gaseous WHF4, name: tetrafluorohydridotungsten by binary-encounter-Bethe (BEB) theory on Hartree-Fock orbitals with an ωB97M-V threshold (remark: not checked against measurements; Hartree-Fock's electronic state may differ from DFT's) → ⟨σ_ion v⟩ for Maxwellian electrons at kT_e = 2 eV 5e-17 m³/s, ⟨σ_ion v⟩ for Maxwellian electrons at kT_e = 3 eV 4.7e-16 m³/s, ⟨σ_ion v⟩ for Maxwellian electrons at kT_e = 5 eV 4.1e-15 m³/s, ⟨σ_ion v⟩ for Maxwellian electrons at kT_e = 10 eV 3.1e-14 m³/s
gaseous ZnEt(OH), name: ethyl(hydroxo)zinc by binary-encounter-Bethe (BEB) theory on Hartree-Fock orbitals with an ωB97M-V threshold (remark: not checked against measurements) → ⟨σ_ion v⟩ for Maxwellian electrons at kT_e = 2 eV 1.8e-16 m³/s, ⟨σ_ion v⟩ for Maxwellian electrons at kT_e = 3 eV 1.6e-15 m³/s, ⟨σ_ion v⟩ for Maxwellian electrons at kT_e = 5 eV 1.1e-14 m³/s, ⟨σ_ion v⟩ for Maxwellian electrons at kT_e = 10 eV 6.2e-14 m³/s